DFT results

With r²SCAN+rVV10, we obtain for the band of the O-H stretch of hydrogen-bonded OH bonded to Si (the lower in wavenumber of 2 such; one mode per cell) at the reacting site after the step O-SiMe3* + ZrCp(NMe2)3 → O-Zr(C5H5)(NMe2)2* + SiMe3(NMe2) (earlier: SiMe3(NMe2) binds at O-H and loses NMe2 as HNMe2) on α-cristobalite SiO2(101) with 4.9 single silanols per nm² (1.6 nm² cell) (remark: the product may have lower forms) a mean bond length ⟨r⟩ of the stretching bonds of 1.024 Å, a Cartesian harmonic force constant k coupling the two atoms along their bond of 24.9 eV/Å² and a H···N hydrogen-bond length of 1.65 Å.